Simulation summary

Task: estimate the HSE06 ΔSCF on r²SCAN geometries result for a Zn atom (neighbours O at 1.97, 1.98 and 2.17 Å; H at 1.53 Å; nearest metal Zn at 2.83 Å; 1.53 Å from the defect) at interstitial H (charge -1; as H on metal; nearest metals Zn at 1.5 Å, In at 2.0 Å, In at 3.3 Å, Zn at 3.6 Å and In at 3.7 Å) in a-In–Ga–Zn–O with cation ratio In:Ga:Zn = 1:1:2 (remark: not checked against measurements; a learned potential made the glass; usually not the lowest form at this charge; includes a lasting rearrangement of the glass; without the cell's charged background, about 0.2 eV higher per unit of positive charge).
Answer: Zn 2p chemical shift in binding energy, referenced to the average of all Zn sites in the defect-free film 0.38 eV

Q: What does HSE06 ΔSCF on r²SCAN geometries give for a Zn atom (neighbours O at 1.91, 1.94 and 1.95 Å; nearest metal Ga at 3.02 Å; 3.47 Å from the defect) at interstitial H (charge +1; as a hydroxyl; nearest metals Zn at 2.6 Å, Zn at 2.6 Å, In at 2.8 Å, In at 2.9 Å and Ga at 3.2 Å) in reduced-density amorphous InGaZnO₄ (ρ = 5.24 g cm⁻³) (remark: not checked against measurements; a learned potential made the glass; without the cell's charged background, about 0.2 eV higher per unit of positive charge)?
A: The Zn 2p chemical shift in binding energy, referenced to the average of all Zn sites in the defect-free film is 0.65 eV.

Task: estimate the HSE06 ΔSCF on r²SCAN geometries result for a Zn atom (neighbours O at 1.89, 1.97, 2.00 and 2.01 Å; nearest metal In at 2.94 Å) in amorphous In-Ga-Zn oxide (In:Ga:Zn = 1:3:2) (defect-free, quenched sample 1) (remark: not checked against measurements; a learned potential made the glass).
Answer: Zn 2p chemical shift in binding energy, referenced to the average of all Zn sites in the defect-free film -0.24 eV

Task: estimate the r²SCAN ΔSCF result for a Zn atom (neighbours O at 1.89, 1.91 and 1.97 Å; nearest metal In at 2.92 Å; 2.59 Å from the defect) at an O vacancy (charge +2; the missing O was bonded to 1 In and 3 Zn; nearest metals Zn at 2.2 Å, Zn at 2.6 Å, In at 2.7 Å, Zn at 2.7 Å and Zn at 3.3 Å) in a-In–Ga–Zn–O with cation ratio In:Ga:Zn = 3:1:1 (remark: not checked against measurements; a learned potential made the glass; without the cell's charged background, about 0.2 eV higher per unit of positive charge).
Answer: Zn 2p chemical shift in binding energy, referenced to the average of all Zn sites in the defect-free film 0.99 eV

Task: estimate the LAK ΔSCF on r²SCAN geometries result for a Zn atom (neighbours O at 1.92 and 1.92 Å; H at 1.55 Å; nearest metal Zn at 2.90 Å; 1.55 Å from the defect) at an O vacancy holding two H (charge 0; as two H on metals; the missing O was bonded to 1 In and 2 Zn; nearest metals Zn at 2.2 Å, In at 2.2 Å, Zn at 2.4 Å, In at 2.9 Å and Zn at 3.2 Å) in a-In–Ga–Zn–O with cation ratio In:Ga:Zn = 2:1:3 (remark: not checked against measurements; a learned potential made the glass).
Answer: Zn 2p chemical shift in binding energy, referenced to the average of all Zn sites in the defect-free film 1.04 eV

Task: estimate the PBEsol ΔSCF on HSE06 geometries result for a Zn atom (bonded to 5 O at 1.96 to 2.27 Å; 2.7 Å from the defect's centre; 0.3 Å into the amorphous InGaZnO4 from the interface) at an O vacancy with added H (charge +3; 0.2 Å into the amorphous InGaZnO4 from the interface) in a stack of amorphous HfO₂ on an amorphous InGaZnO₄ substrate (remark: atoms' shifts narrowly missed their lab check; one small model of the interface; includes a wider rearrangement of the stack; atoms move off their sites; the passivant doesn't stay bonded at the defect).
Answer: EB(Zn 2p, with defect) − EB(Zn 2p, same atom without defect) 0.17 eV, initial-state part of the defect-induced Zn 2p BE shift (same atom, with vs. without the defect) 0.23 eV and screening part of the defect-induced Zn 2p core-level shift (same atom, with vs. without the defect) -0.06 eV

Task: estimate the r²SCAN ΔSCF result for a Zn atom (neighbours O at 1.94, 1.94, 2.03, 2.25 and 2.27 Å; nearest metal Zn at 2.94 Å; 2.42 Å from the defect) at interstitial H (charge +1; as a hydroxyl; nearest metals Zn at 2.4 Å, In at 2.5 Å, Zn at 2.6 Å, In at 2.6 Å and In at 2.7 Å) in amorphous In-Zn oxide (In:Zn = 1:1) (remark: not checked against measurements; a learned potential made the glass; without the cell's charged background, about 0.2 eV higher per unit of positive charge).
Answer: Zn 2p chemical shift in binding energy, referenced to the average of all Zn sites in the defect-free film -0.15 eV

Task: estimate the PBEsol ΔSCF on r²SCAN geometries result for a gold-on-zinc substitution in zincite (ZnO) (charge +1, atom: Zn with 3 O at 1.90 Å, 5.4 Å from the defect) (remark: such values missed their lab check, which had only other elements).
Answer: Zn 2p core-level shift relative to the perfect crystal 1.09 eV